Computed values

With DFT (r2SCAN), we obtain for TiNiZn3 in Pm-3m an elastic stiffness constant C11 of 179 GPa, an elastic stiffness constant C12 of 112 GPa and an elastic stiffness constant C44 of 110 GPa.